According to r²SCAN+rVV10, Er(IO3)3·2H2O (P-1) has a bulk elastic modulus of 41 GPa.

According to r2SCAN, Li2MgW2O8 (P-1) has a cohesive energy including spin-orbit coupling of 5.82 eV per atom.